Calculated properties

| Formula | System | Functional | Remark | Mixing enthalpy ΔH_mix with respect to MoS2 and WS2 in the same 2D structure [meV per atom] |
|---|---|---|---|---|
| ordered Mo0.75W0.25S2 | 2D sheet | PET-OMAD-S+D3(BJ) (machine-learned potential) | doubtful: the cell and its end members may not have kept one structure | -2.886 |